DFT results

crystal; system; theory; remark; BE(Zn 2p3/2) relative to E_vac of the surface prior to adsorption (single-line experimental calibration) [eV]
fluorinated ZnO(101̄0) surface of wurtzite, 11.9 F per nm²; "surface Zn atom (bonded to O and 2 F, and to F of the adsorbate; 0.8 Å below the adsorbate-free surface's top heavy atom) beside reacted F2 (split into 2 × F (on Zn)), coverage = 0.75/nm2"; r2SCAN ΔSCF on r2SCAN+rVV10 geometries; "its lab check passed, but had no case like this; the surface is metastable, as it has a lower form; its calibration, in a metal, may not carry over; other products may be lower"; 1028.34